Simulation summary

Task: estimate the PBEsol on HSE06 geometries result for the complex formed by a N interstitial defect and Ti replacing Si in 4H-SiC (4H polytype, charge 0, spin 1/2, on the quasi-cubic site of Si, about Cs symmetry, nucleus: Si with 4 C at 1.85 to 1.89 Å, 2.65 Å from the atom with the most spin, mean of 2 alike) (remark: the isotropic part lacks core polarization).
Answer: isotropic ²⁹Si hyperfine parameter A_iso -86.1 MHz and anisotropic HF interaction constant b for ²⁹Si (defined by A∥ = a + 2b) -13.1 MHz

Task: estimate the r2SCAN on HSE06 geometries result for a vanadium interstitial defect in zinc-blende Si0.5Ge0.5 (space group F-43m, #216) (an ordered alloy, charge +2, spin 3/2, about Td symmetry, nucleus: Si with 4 Ge at 2.40 Å, 6.07 Å from the atom with the most spin, mean of 12 alike) (remark: the isotropic part lacks core polarization).
Answer: isotropic ²⁹Si hyperfine parameter A_iso -1.29 MHz and anisotropic HF interaction constant b for ²⁹Si (defined by A∥ = a + 2b) -0.22 MHz